Simulation summary

| formula | space group | system | theory | remark | result |
|---|---|---|---|---|---|
| uncovered (111) face of copper | - | band of the rock of CH2 bonded to C and S (mixed with the rock of CH3 bonded to C; one mode per cell) at the reacting site after the step EtSH → SEt* + H* (EtSH dissociates at a bond to H), cell area 0.9 nm² | r²SCAN+rVV10 | not checked against measurements; the product may have lower forms | infrared intensity (per cell, field normal to the surface) 1.1 km/mol |
| GeH4 on rutile TiO2(110) with a chlorinated surface of 2.6 terminal and 2.6 bridging Cl per nm² | - | intact molecule, surface coverage 0.87 nm^-2 | ωB97M-V//r²SCAN+rVV10 | not checked against measurements; depends on the slab's thickness; at best metastable, as a reacted form is lower in r2SCAN+rVV10 | adsorption energy (negative if bound) -0.64 eV |
| tetragonal Al3Hf | I4/mmm, tetragonal | free-standing (112) slab, 1.88 nm thick,, D0_22, 8 atomic layers thick, T = 300 K, transport along [1-10] | RPBE on rescaled r²SCAN geometries | not checked against measurements | ballistic conductance per width 7.54 G₀/nm; ballistic conductance per cross-sectional area 0.307 ×10¹⁵ S/m²; ratio to the bulk's ballistic conductance per area 0.675; ratio to the bulk's conductivity (at the same constant relaxation time) 0.375 |
| wurtzite ZnO with Y on 12.5% of the cation sites and compensating vacancies on 6.25% of the cation sites | - | stress-free, one quasi-random Zn39Y6O48 cell, single domain | HSE06 hybrid DFT | not checked against measurements | piezoelectric constant e33 1.40 C/m²; piezoelectric constant e31 -0.26 C/m²; piezoelectric constant e15 -0.34 C/m²; piezoelectric constant e31,f of a clamped film -0.88 C/m² |
| hydroxylated HfO2(-111) of the monoclinic phase, with 2.3 terminal and 2.3 bridging OH groups per nm² | - | reaction O-H* + O-SiH3* → (O)2SiH2* + H2 (later ligand exchange; following O-H* + SiH3(NiPr2) → O-SiH3* + HNiPr2; the grafted Si is bonded to two O of the surface), 1.31 nm² supercell | r²SCAN+rVV10 | - | highest occupied level of the slab (before the step, relative to vacuum) -6.79 eV; lowest unoccupied level of the slab (before the step, relative to vacuum) -2.40 eV; highest occupied level of the slab (after the step, with any gaseous product gone, relative to vacuum) -7.03 eV; lowest unoccupied level of the slab (after the step, with any gaseous product gone, relative to vacuum) -2.33 eV |
| elementary step SiH3Cl(ads) → SiH3(ads) + Cl(ads) on NiSi(111) terminated by both Ni and Si, at a 1-dimethylamino-2-propoxide precoverage of 1.9 nm⁻² | - | 1.54 nm² cell, dmap: 1-dimethylamino-2-propoxide | RPBE//rev-vdW-DF2 | not checked against measurements; the layer has a lower arrangement that the search missed | reaction energy (each species adsorbed separately) -0.96 eV |
| wurtzite AlN | P63mc | Ga on Al's site next to a vacancy of N, charge +2, spin 1/2, about Cs symmetry, nucleus: Al with 3 N at 1.83 to 1.84 Å, 3.39 Å from the atom with the most spin, mean of 2 alike | PBEsol on HSE06 geometries | - | quadrupole coupling eQVzz/h of ²⁷Al 23.8 MHz; net spin on the atom (in its Voronoi cell) 0.175 electrons |
| bare Ge(100), with buckled dimers (p(2×2)) | - | band of the rock of CH3 bonded to Si (mixed with the antisymmetric Si-C stretch of CH3 bonded to Si; the 2nd highest in wavenumber of 3 such; 2 modes per cell) at the reacting site after the step SiMe3(NMe2) → SiMe3* + NMe2*, 1.3 nm² cell | r²SCAN+rVV10 | the product may have lower forms | share of the named motion in the band 54 % |
| hydroxylated α-cristobalite SiO2(101) (single silanols, 4.9 OH/nm²) | - | O atom (in C12H21O5Ti; bonded to 2 O) of the adsorbed product of the step O-Ti(C5Me5)(OMe)2* + O3 → O-Ti(OMe)2(C5Me5O3)* (earlier: Ti(C5Me5)(OMe)3 binds at O-H and loses OMe as MeOH), adsorbed at an areal density of 0.61/nm² | PBEsol ΔSCF on r²SCAN+rVV10 geometries | not checked against measurements; the product may have lower forms; less sure, as electrons probably drifted into a level that the hole pulls down | core-level O 1s binding-energy shift (relative to O bonded to 2 O in gaseous O3) -7.08 eV |
| WSi2 | - | (5 4 -3) face, C11b-type, unreconstructed (110)-vicinal surface | LDA on rescaled PBEsol geometries | not checked against measurements | surface energy 2.77 J/m² |
| an N dangling bond (backed by three Ga) with added F near the interface of Si3N4 on the polar faces of GaN | - | 1.1 Å into the GaN from interface 2, the N face, (000-1), of GaN against Si3N4 | HSE06 hybrid DFT | one site in one model; a lower structure may be missing; the passivant doesn't stay bonded at the defect; the defect moves or rebonds away from this site; a nearby site is lower; a lower state of another sort isn't counted; its depth differs with its charge; this method missed its lab check | transition level above valence band of GaN (0/-1) 0.92 eV |
| fluorinated In2O3(111) surface of the bixbyite phase at a F coverage of 3.4 nm⁻² | - | ligand transfer F* + AlCl(CH3)2 → Cl* + AlF(CH3)2, which hands Cl to a top In atom (originally bonded to 3 O and 3 F), 1.78 nm² surface cell | HSE06-D3(BJ)//r²SCAN+rVV10 | not checked against measurements | reaction energy (from the separated reactants to the separated products) -0.72 eV; reaction energy (from the separated reactants to the adsorbed products, before desorption) -3.00 eV; desorption energy of the gaseous product 2.28 eV |
| clean Au(111) single-crystal surface | - | ordered monolayer of the amine C12H27N (R-NH2 → RNH2*, R = dodecyl), 5.49 molecules/nm², 2 per cell | r²SCAN+rVV10 on rev-vdW-DF2 geometries | this kind of calculation missed its lab check; such changes were mostly too negative; without the herringbone reconstruction; not every molecule is bonded to the surface | change in work function on coating -2.11 eV |
| zinc-blende GeSi | F-43m | Sr on Si's site, ordered model, neutral, Sr relaxed off the site, like an interstitial beside a vacancy | HSE06 (partly with r²SCAN force constants) + T-matrix and Boltzmann transport | the same calculation in r2SCAN missed its lab check; rough, as its electronic state depends on the k-points; the real, disordered material conducts heat much less well; rough, as an atom is too loosely held to be harmonic | lattice thermal conductivity at 300 K (1e17 defects/cm³) 131 W/(m K); lattice thermal conductivity at 300 K (1e18 defects/cm³) 118 W/(m K); lattice thermal conductivity at 300 K (1e19 defects/cm³) 74.7 W/(m K); lattice thermal conductivity at 300 K (1e20 defects/cm³) 27.1 W/(m K) |
| cubic W | Im-3m, cubic | free-standing (110) slab, 1.12 nm thick,, slab of 5 atomic layers, ordered O adlayer (7 atoms/nm²) on the top surface | PBEsol on rescaled r²SCAN geometries | this method missed its lab check on elements' work functions | work function (mean of the top and bottom faces) 5.01 eV |
| rupture of the B-O bond in the BSG cluster model B(OH)F-OSi(OH)3 by 2HF (aq) | - | 3 additional explicit water molecules, 1 M preassociated etchant, alternative associative pathway, not the lowest path found | r²SCAN-D4/SMD//B3LYP-D4 | this method missed its lab check | Gibbs energy barrier at 25 °C (largest rise from the reactants or any minimum reached first) 46.0 kJ/mol |